With GFN1-xTB (tight binding), we obtain for Ge5 Sn1 (Imm2, no. 44) a volume of 25.4 Å³ per atom.
Calculations on the Ag-Cu-Sn compound Ag3Cu3Sn2 (Pmm2, no. 25) (-1.5% (100) biaxial strain) with PET-MAD-S 1.6 (machine-learned potential) yield a volume of 16.3 Å³ per atom.